We ran DFT (PBEsol) on TaW (space group Cmmm, orthorhombic) ((001) biaxial strain, ε = +2.4%) and found that its electronic DOS in a window of about ±0.2 eV centered on the Fermi energy is 0.707 states/eV per atom, its mean Fermi velocity ⟨vF⟩ is 6.695 10⁵ m/s, its strain-induced change in total energy is 18.77 meV atom⁻¹ and its avg. in-plane stress (+ = tension) is 7.624 GPa.
When Ag₄Se₃ (space group R3̄m, rhombohedral) is calculated with r2SCAN meta-GGA, the electronic DOS in a window of about ±0.2 eV centered on the Fermi energy is 0.614 states/eV per atom.
When fcc Sn (under uniaxial strain of -1.2% in the [111] direction) is calculated with RPBE+SOC, the electronic DOS in a window of about ±0.2 eV centered on the Fermi energy is 0.524 states/eV per atom and the mean Fermi velocity ⟨vF⟩ is 14.85 10⁵ m/s.
We ran PBEsol+D4 on InGa₂As₃ (space group P3m1, trigonal) ((101̄0) biaxial strain, ε = -0.8%) and found that its atomic volume is 23.7 Å³/atom.
When Y₂Co₃Ge₅ (space group C2/c, monoclinic) is calculated with DFT (PBE), the net spin moment is 0.06 μ_B/atom.
When AgGaSeS (space group I212121) (-2% biaxial strain in the (001) plane) is calculated with DFT-LDA, the me* is 0.07 m₀.
When thiospinel ZnCo₂S₄ is calculated with PET-OMAD-S (machine-learned potential), the atomic volume is 15.2 Å³/atom.
We ran RPBE on HfNiSi (space group F-43m) (remark: without LO-TO splitting) and found that its maximum zone-center phonon frequency (no LO-TO splitting) is 299 1/cm.
We ran DFT (PBEsol) on Mg₂ScAl₃O₈ (space group R3̄m, rhombohedral) and found that its ΔHf is -3.13 eV per atom.
When Sn₂Ge₂SSe₃ (space group Pm, monoclinic) (sheared by +5.4% between the [010] and [001] axes) is calculated with GW (G₀W₀@PBE), the calculated bandgap energy is 0.85 eV.
We ran DFT (PBEsol) on Pd₃PtAl₃Ge (space group R3, rhombohedral) ((0001) biaxial strain, ε = +0.8%) and found that its lattice parameter a is 6.967 Å, its c lattice constant is 8.330 Å, its D_calc is 9.502 g/cm^3, its avg. NN distance rNN is 2.564 Å, its shortest bond length from Pd to its first coordination sphere is 2.554 Å and its first-shell Pd bond distance (max.) is 3.042 Å.
When Sr₂ZrSnO₆ (space group P4/m, tetragonal) is calculated with DFT (PBEsol), the me* is 0.44 m₀.
We ran PET-OMat-S (machine-learned potential) on TaW4 (space group C2/m) (remark: without LO-TO splitting) and found that its maximum zone-center phonon frequency (no LO-TO splitting) is 201 1/cm.
Experimentally, CdS (hexagonal, P63mc) has a Poisson's ratio of 0.38 (293 K, polycrystal average from single-crystal data). Experimentally, CdS (hexagonal, point group 6mm, P63mc) has a longitudinal speed of sound of 4500 m/s, or 4.5 km/s (single crystal, extensional mode) and a transverse speed of sound of 1800 m/s (single crystal, shear mode). Experimentally, CdS (wurtzite, P63mc) has a Debye temperature of 219 K (0 K). When CdS (space group P6₃mc, hexagonal) is calculated with r2SCAN meta-GGA, the elastic constant C33 is 94.07 GPa, the elastic constant C44 is 14.70 GPa, the ν_VRH is 0.371, the polycrystalline longitudinal elastic wave velocity vl is 4.195 km s⁻¹, the polycrystalline shear wave velocity is 1.897 km s⁻¹ and the Debye temperature from elastic constants is 216.7 K.
When a 2D form of WS₂ (lattice fixed to that of WSe₂) is calculated with DFT (PBEsol), the calculated bandgap energy is 0.92 eV.
We ran DFT (PBEsol) on Ta₂PdCoSi₄ (space group Pm, monoclinic) (at 3 GPa) and found that its electronic DOS in a window of about ±0.2 eV centered on the Fermi energy is 0.489 states/eV per atom.
When ordered GeS₀.₁₂₅Se₀.₈₇₅ (space group Cm, monoclinic) (under uniaxial strain of -2.25% in the [010] direction, other dimensions fixed) is calculated with rev-vdW-DF2, the strain-induced change in total energy is 3.525 meV atom⁻¹ and the longitudinal stress in uniaxial tension (+) or compression (−) is -2.095 GPa.
When SrSc₂TiO₆ (space group R3, rhombohedral) is calculated with LAK (remark: doubtful), the directionally averaged hole effective mass (harmonic mean) is 2.463 m₀.
When a sheet of MoTe2 (-1.2% biaxial strain in its plane) is calculated with DFT (PBE), the strain-induced change in total energy is 3.752 meV atom⁻¹ and the average in-plane stress (tensile positive) is -1.289 N/m.
We ran MACE-MPA-0 (machine-learned potential) on Sr₆SiGeO₂ (space group Imm2, orthorhombic) and found that its atomic volume is 25.7 Å³/atom.
When TiRuNi₂Si₈ (space group Cmmm, orthorhombic) is calculated with PET-OMat-S (machine-learned potential), the GH is 68.17 GPa and the aggregate Young's modulus Y (VRH) is 176.1 GPa.
When Ti₂N₂O (space group Cmc2₁, orthorhombic) is calculated with MACE-MPA-0 (machine-learned potential), the compression modulus is 70 GPa.
We ran PBE+D3(BJ) on Mo4S7Se (space group P3m1) (at 3 GPa) and found that its atomic volume is 16.7 Å³/atom.
When GeBiSbTe₄ (space group I4̄m2, tetragonal) is calculated with DFT-LDA, the atomic volume is 31.2 Å³/atom.